Computed values

According to HSE06, sulfur-site antimony (next to 3 Mo) in MoWSTe₃ [P3m1] (substituted fraction x = 1/6) (remark: doubtful: it includes the strain energy of another functional's geometry) has an energy of substitution of 1.66 eV.

According to PET-OMat-S (machine-learned potential), zirconium-site cerium in cubic perovskite ZrBaO₃ (substituted fraction x = 1/7) has an energy of substitution of 0.93 eV.